DFT results

Crystal & Case & Method & Remark & TS energy vs. gas-phase reactant [eV] \\
\hline
dissociation step *IrCl(CO)$_3$ → *IrCl(CO)$_2$ + *CO on Zn/Ir(111) with 15.5 Zn atoms per nm² already on the surface & slab cell with a surface area of 1.03 nm² & optB88-vdW//rev-vdW-DF2 & the same calculation in rev-vdW-DF2 missed its lab check on clean surfaces' barriers; the barrier may be too high, as the path starts above the reactants' lowest state; the path may rise further; only an estimate, as no saddle converged; further bonds break past the saddle & -0.13 \\